[HSE06+D3(BJ)] gallium bismuth selenide Ga16BiSe15 [P3m1, no. 156] (remark: doubtful): calculated widest band gap in the vicinity of the Fermi level = 1.537 eV
[r2SCAN] CsLaSTe [R3m, no. 160]: V/N = 37.9 A^3/atom
[v2-sregTM] Nb6RhNi intermetallic [Pm-3, no. 200]: DOS within ~0.4 eV of E_F = 0.972 states/eV per atom
[r2SCAN-L] ThSi2-type Si2Y, K(Y), 25% K: DOS within ~0.4 eV of E_F = 0.362 states/eV per atom